Simulation summary

LDA run on Cd1 In1 Sb1 Se1 in R3m, rhombohedral, Ga_Cd, 1 in 7 (remark: doubtful) finished: ΔE_sub = 0.71 eV
HSE06 run on Mg3 Pb5 S8 in Amm2, orthorhombic, Bi_Mg (site 1 of 2), 1 in 6 (remark: doubtful: it includes the strain energy of another functional's geometry) finished: ΔE_sub = 3.31 eV
PET-OMat-S (machine-learned potential) run on Nb2 O8 Ti1 Zn1 in P2, monoclinic, Cd_Zn, 1 in 4 finished: ΔE_sub = 0.64 eV
LDA run on Cu1 Ge1 Zr1 in I4/mmm, tetragonal, In_Ge, 1 in 10 (remark: doubtful: it includes the strain energy of another functional's geometry) finished: ΔE_sub = 1.60 eV